Crystal, Symmetry, Functional, Remark, Formation enthalpy [eV/atom]
hexagonal CrMo₂N₄V, "P-6m2, #187", MACE-MPA-0 (machine-learned potential), -, -0.56
double perovskite AlCa₂O₆Ta, -, SevenNet-l3i5 (machine-learned potential), -, -3.08
orthorhombic Ge₆V₂W, "C222, #21", hybrid DFT (HSE06), -, -0.09
PbMgAsO4Cl, C2/c, hybrid DFT (HSE06), -, -1.58
tetragonal ordered Cd₀.₂Zn₀.₈Te, "I-4, #82", PET-OMat-S (machine-learned potential), -, -0.47
Sc4Ag2CuAl, R-3m, DFT-PBEsol, -, -0.32
tetragonal Bi₃Ca₄F₄SbSe₈, "I4mm, #107", r²SCAN+D3(BJ), -, -1.92
monoclinic Au₂Cu₄Pt₃, "C2/m, #12", rev-vdW-DF2, doubtful: it includes the strain energy of another functional's geometry, -0.07
tetragonal Ag₈Sc, "I4/mmm, #139", r²SCAN+SOC, -, -0.05
tetragonal AuMgSc₂, "P4/mmm, #123", DFT-PBEsol, -, -0.46
orthorhombic AlGaMgPt₂, "Fmm2, #42", DFT (r2SCAN), -, -0.84
Y2VAsO8, I-4m2, DFT-PBEsol, -, -2.78
hexagonal Ge₆Ni₆Y, "P6/mmm, #191", PET-OMat-S (machine-learned potential), -, -0.39
trigonal Co₈MoNb₃, "P3m1, #156", SCAN+rVV10, doubtful: it includes the strain energy of another functional's geometry, -0.06
CaMg8Rh4, I4/mmm, rev-vdW-DF2, -, -0.28
rhombohedral Ca₂Pd₃Si, "R-3m, #166", DFT-PBEsol, -, -0.83